First-principles data

Calculations on spinel CdIn2O4 (Fd-3m) with r²SCAN yield a highest principal lattice thermal conductivity (LTC) at 300 K from an r2SCAN phonon BTE calculation of 16.51 W/(m K).
Calculations on O9 Ta3 Tl1 (No. 11) with r²SCAN yield a highest principal lattice thermal conductivity (LTC) at 300 K from an r2SCAN phonon BTE calculation of 3.81 W/(m K).
With r²SCAN, we obtain for Be2PN3 (Cmc21) a highest principal lattice thermal conductivity (LTC) at 300 K from an r2SCAN phonon BTE calculation of 137.24 W/(m K).
Calculations on Cu2 S3 Si1 Te1 Zn1 (No. 8) with r²SCAN yield a highest principal lattice thermal conductivity (LTC) at 300 K from an r2SCAN phonon BTE calculation of 6.56 W/(m K).
Calculations on Ba3AlP3 (Cmce) with r²SCAN yield a highest principal lattice thermal conductivity (LTC) at 300 K from an r2SCAN phonon BTE calculation of 1.54 W/(m K).
Calculations on Mg4 Se3 Te1 (No. 215) (temperature: 300) with r²SCAN yield a highest principal lattice thermal conductivity (LTC) at 300 K from an r2SCAN phonon BTE calculation of 14.84 W/(m K), a directionally averaged lattice thermal conductivity κ_l at 300 K for a monoisotopic composition (Peierls–Boltzmann equation, r2SCAN) of 15.91 W/(m K), a proportion of heat-carrying phonon scattering due to four-phonon interactions in an r2SCAN BTE calculation at 300 K of 15.0 %, a phonon MFP at 50% of cumulative κ_L at 300 K from the Boltzmann transport equation with r2SCAN of 99.6 nm, a κ_lat along the a axis at 300 K from the phonon Boltzmann equation in r2SCAN of 14.84 W/(m K) and a κ_lat,b (300 K, BTE, r2SCAN) of 14.84 W/(m K).
With r²SCAN, we obtain for As1 Dy1 O1 Zn1 (No. 129) a highest principal lattice thermal conductivity (LTC) at 300 K from an r2SCAN phonon BTE calculation of 7.31 W/(m K).
With r²SCAN, we obtain for Cu1 O3 Ta1 (No. 167) (temperature: 300) a highest principal lattice thermal conductivity (LTC) at 300 K from an r2SCAN phonon BTE calculation of 4.86 W/(m K), a directionally averaged lattice thermal conductivity κ_l at 300 K for a monoisotopic composition (Peierls–Boltzmann equation, r2SCAN) of 4.53 W/(m K), a proportion of heat-carrying phonon scattering due to four-phonon interactions in an r2SCAN BTE calculation at 300 K of 19.9 %, a phonon MFP at 50% of cumulative κ_L at 300 K from the Boltzmann transport equation with r2SCAN of 6.7 nm, a κ_lat along the a axis at 300 K from the phonon Boltzmann equation in r2SCAN of 4.35 W/(m K) and a κ_lat,b (300 K, BTE, r2SCAN) of 4.35 W/(m K).
Calculations on Ag2In2SeS3 (C2) with r²SCAN+rVV10 yield a highest principal lattice thermal conductivity (LTC) at 300 K from an r2SCAN phonon BTE calculation of 0.63 W/(m K).
Calculations on Hg1 Mg1 S1 Se1 (No. 156) with r²SCAN+rVV10 yield a highest principal lattice thermal conductivity (LTC) at 300 K from an r2SCAN phonon BTE calculation of 2.36 W/(m K).
With r²SCAN+rVV10, we obtain for Be2 Mg1 Te3 (No. 36) (temperature: 300) a highest principal lattice thermal conductivity (LTC) at 300 K from an r2SCAN phonon BTE calculation of 18.48 W/(m K), a directionally averaged lattice thermal conductivity κ_l at 300 K for a monoisotopic composition (Peierls–Boltzmann equation, r2SCAN) of 20.13 W/(m K), a proportion of heat-carrying phonon scattering due to four-phonon interactions in an r2SCAN BTE calculation at 300 K of 11.6 %, a phonon MFP at 50% of cumulative κ_L at 300 K from the Boltzmann transport equation with r2SCAN of 121.4 nm, a κ_lat along the a axis at 300 K from the phonon Boltzmann equation in r2SCAN of 15.38 W/(m K) and a κ_lat,b (300 K, BTE, r2SCAN) of 17.10 W/(m K).
Calculations on Br1 Cd1 (No. 166) (temperature: 300) with r²SCAN+rVV10 yield a highest principal lattice thermal conductivity (LTC) at 300 K from an r2SCAN phonon BTE calculation of 1.59 W/(m K), a directionally averaged lattice thermal conductivity κ_l at 300 K for a monoisotopic composition (Peierls–Boltzmann equation, r2SCAN) of 1.28 W/(m K), a proportion of heat-carrying phonon scattering due to four-phonon interactions in an r2SCAN BTE calculation at 300 K of 26.0 %, a phonon MFP at 50% of cumulative κ_L at 300 K from the Boltzmann transport equation with r2SCAN of 17.2 nm, a κ_lat along the a axis at 300 K from the phonon Boltzmann equation in r2SCAN of 1.59 W/(m K) and a κ_lat,b (300 K, BTE, r2SCAN) of 1.59 W/(m K).
Calculations on zincblende BeSe (No. 216) with r²SCAN yield a highest principal lattice thermal conductivity (LTC) at 300 K from an r2SCAN phonon BTE calculation of 100.24 W/(m K).
With r²SCAN+rVV10, we obtain for Hf1 Se3 (No. 11) a highest principal lattice thermal conductivity (LTC) at 300 K from an r2SCAN phonon BTE calculation of 8.01 W/(m K) and a κ_L enhancement of the isotopically pure crystal over natural abundance at 300 K in r2SCAN with van der Waals interactions of 1.26 %.
Calculations on Ag1 Cu2 P1 S4 (No. 31) with r²SCAN yield a highest principal lattice thermal conductivity (LTC) at 300 K from an r2SCAN phonon BTE calculation of 1.32 W/(m K).
With r²SCAN+rVV10, we obtain for Cu2In2Se3S (C2) a highest principal lattice thermal conductivity (LTC) at 300 K from an r2SCAN phonon BTE calculation of 7.35 W/(m K).
Calculations on Lu2ZnSe4 (Fd-3m) with r²SCAN yield a highest principal lattice thermal conductivity (LTC) at 300 K from an r2SCAN phonon BTE calculation of 4.19 W/(m K).
Experiment gives GaP0.5As0.5 (alloy, F-43m) a thermal conductivity of 0.14 W/(cm K) (polycrystal, 273 K, Te-, Se- or Si-doped, n = 2-4e18 cm-3). Calculations on chalcopyrite Ga2AsP (No. 122) (temperature: 300) with r²SCAN yield a highest principal lattice thermal conductivity (LTC) at 300 K from an r2SCAN phonon BTE calculation of 41.09 W/(m K), a directionally averaged lattice thermal conductivity κ_l at 300 K for a monoisotopic composition (Peierls–Boltzmann equation, r2SCAN) of 41.82 W/(m K), a proportion of heat-carrying phonon scattering due to four-phonon interactions in an r2SCAN BTE calculation at 300 K of 8.8 %, a phonon MFP at 50% of cumulative κ_L at 300 K from the Boltzmann transport equation with r2SCAN of 444.5 nm, a κ_lat along the a axis at 300 K from the phonon Boltzmann equation in r2SCAN of 41.09 W/(m K) and a κ_lat,b (300 K, BTE, r2SCAN) of 41.09 W/(m K).
Calculations on fergusonite TmNbO4 with r²SCAN yield a highest principal lattice thermal conductivity (LTC) at 300 K from an r2SCAN phonon BTE calculation of 5.83 W/(m K).
Calculations on 15R-ZnS with r²SCAN+rVV10 yield a highest principal lattice thermal conductivity (LTC) at 300 K from an r2SCAN phonon BTE calculation of 34.82 W/(m K).
With r²SCAN+rVV10, we obtain for Mg2 Se4 Si1 (No. 62) a highest principal lattice thermal conductivity (LTC) at 300 K from an r2SCAN phonon BTE calculation of 4.57 W/(m K).
Calculations on Mg1 Se4 Zn3 (No. 215) with r²SCAN+rVV10 yield a highest principal lattice thermal conductivity (LTC) at 300 K from an r2SCAN phonon BTE calculation of 13.13 W/(m K).
Calculations on wurtz-stannite AgCd2GaS4 with r²SCAN yield a highest principal lattice thermal conductivity (LTC) at 300 K from an r2SCAN phonon BTE calculation of 2.06 W/(m K), a directionally averaged lattice thermal conductivity κ_l at 300 K for a monoisotopic composition (Peierls–Boltzmann equation, r2SCAN) of 2.00 W/(m K), a proportion of heat-carrying phonon scattering due to four-phonon interactions in an r2SCAN BTE calculation at 300 K of 23.4 %, a phonon MFP at 50% of cumulative κ_L at 300 K from the Boltzmann transport equation with r2SCAN of 89.7 nm, a κ_lat along the a axis at 300 K from the phonon Boltzmann equation in r2SCAN of 2.05 W/(m K) and a κ_lat,b (300 K, BTE, r2SCAN) of 1.85 W/(m K).
With r²SCAN+rVV10, we obtain for Ga4GeSb2S (I-42m) a highest principal lattice thermal conductivity (LTC) at 300 K from an r2SCAN phonon BTE calculation of 8.91 W/(m K).